Computed values

Ti4Ni4PtGeSi2 (Pm, monoclinic); PET-OMat-S (machine-learned potential); shear sound speed (polycrystalline): 3.018 km s⁻¹; θ_D^el: 418.9 K
ZrO2 (zirconium oxide) (Ccce, orthorhombic), La_Zr, under +1.5% of biaxial strain in the (110) plane, 1 in 8; WC; calculated largest gap near E_F: 3.944 eV; calculated energy gap between occupied and unoccupied states: 0.000 eV [observed: ZrO2 (phase not stated): band gap 5.8 eV (gate oxide)]
SiGe3N4O2 (P1); SevenNet-0 (machine-learned potential); bulk modulus: 84 GPa
Pb2TiSnO6 (Fm-3m, cubic); DFT-PBE; bulk modulus: 159 GPa